Calculated properties

compound	space group	experimental value	theory	result
BaCu<sub>2</sub>Se<sub>3</sub>	#63	-	r²SCAN+rVV10	mass per unit volume 5.89 g/cm³; decomposition energy (negative if stable) 88 meV atom⁻¹; cohesive energy 3.95 eV atom⁻¹
Ti8MnCu3	P4/mmm	-	r2SCAN meta-GGA	mass per unit volume 5.62 g/cm³; decomposition energy (negative if stable) 20 meV atom⁻¹; cohesive energy 4.45 eV atom⁻¹; total DOS at the Fermi energy 0.61 per eV per atom
NiW<sub>23</sub>N<sub>48</sub>	#1	-	r²SCANh	mass per unit volume 5.57 g/cm³; decomposition energy (negative if stable) 296 meV atom⁻¹
Sr<sub>3</sub>Al<sub>2</sub>O<sub>6</sub> (tristrontium aluminate)	#166	-	r²SCAN+rVV10	mass per unit volume 4.09 g/cm³; decomposition energy (negative if stable) 34 meV atom⁻¹; cohesive energy 5.99 eV atom⁻¹
Y<sub>5</sub>Zn<sub>2</sub>	#15	-	r2SCAN meta-GGA	mass per unit volume 4.88 g/cm³; decomposition energy (negative if stable) 57 meV atom⁻¹; cohesive energy 3.54 eV atom⁻¹; total DOS at the Fermi energy 0.65 per eV per atom
TiNb<sub>5</sub>C<sub>5</sub>	#12	-	r2SCAN meta-GGA	mass per unit volume 7.26 g/cm³; decomposition energy (negative if stable) 31 meV atom⁻¹; cohesive energy 7.53 eV atom⁻¹; total DOS at the Fermi energy 0.33 per eV per atom
TiO(SO<sub>4</sub>) (titanium oxysulfate)	#15	TiO(SO4) (orthorhombic, Pmn21): density 2.96 g/cm³	r2SCAN meta-GGA	mass per unit volume 3.16 g/cm³; decomposition energy (negative if stable) -37 meV atom⁻¹; cohesive energy 5.34 eV atom⁻¹
CaHfIr<sub>2</sub>	#123	-	DFT (PBEsol)	mass per unit volume 13.79 g/cm³; decomposition energy (negative if stable) 14 meV atom⁻¹; total DOS at the Fermi energy 0.31 per eV per atom
Ce2Rh6Be	Fm-3m	-	r2SCAN meta-GGA	mass per unit volume 10.67 g/cm³; decomposition energy (negative if stable) -9 meV atom⁻¹; cohesive energy 5.64 eV atom⁻¹; total DOS at the Fermi energy 0.89 per eV per atom
La<sub>2</sub>InTe	#123	-	r2SCAN meta-GGA	mass per unit volume 6.90 g/cm³; decomposition energy (negative if stable) 164 meV atom⁻¹; cohesive energy 4.23 eV atom⁻¹; total DOS at the Fermi energy 0.73 per eV per atom
PtRu<sub>11</sub>O<sub>48</sub>	#5	-	r²SCAN+rVV10	mass per unit volume 4.00 g/cm³; decomposition energy (negative if stable) 160 meV atom⁻¹; cohesive energy 4.19 eV atom⁻¹
LuZnGe<sub>2</sub>	#123	-	r2SCAN meta-GGA	mass per unit volume 8.81 g/cm³; decomposition energy (negative if stable) 141 meV atom⁻¹; cohesive energy 3.75 eV atom⁻¹; total DOS at the Fermi energy 0.35 per eV per atom
Cs<sub>2</sub>FeO<sub>4</sub> (cesium ferrate(VI))	#62	-	r2SCAN meta-GGA	mass per unit volume 4.36 g/cm³; decomposition energy (negative if stable) -151 meV atom⁻¹; cohesive energy 4.07 eV atom⁻¹
MgCd2Te3	Cc	-	r2SCAN meta-GGA	mass per unit volume 5.04 g/cm³; decomposition energy (negative if stable) 1 meV atom⁻¹; cohesive energy 2.51 eV atom⁻¹
CaNi5	P6/mmm	density 6.5 g/cm³	r2SCAN meta-GGA	mass per unit volume 6.90 g/cm³; decomposition energy (negative if stable) 1 meV atom⁻¹; cohesive energy 4.30 eV atom⁻¹; total DOS at the Fermi energy 0.87 per eV per atom
Cu2HgGeTe2Se2	C2	-	r²SCAN+rVV10	mass per unit volume 6.64 g/cm³; decomposition energy (negative if stable) 20 meV atom⁻¹; cohesive energy 3.13 eV atom⁻¹